DFT results

Formula; Symmetry; Case; Functional; Remark; Result
Pb7S4Se3; C2/m; P_Se (site 2 of 2), 1 in every 9 substituted; DFT-PBEsol; -; energy of substitution 1.79 eV
CuYS2(001); P212121; 6.2 Å slab; DFT-PBEsol; -; IP 5.45 eV
Cs2SCl4Br2; I4/mmm; -; DFT-HSE06; -; "theoretical largest Eg near the Fermi energy 2.728 eV; theoretical highest occupied to lowest unoccupied eigenvalue gap 2.728 eV"
ZrGaAl2; P4/mmm; Hf substituting for Zr, 1 in 8; DFT-HSE06; doubtful: it includes the strain energy of another functional's geometry; energy of substitution 0.45 eV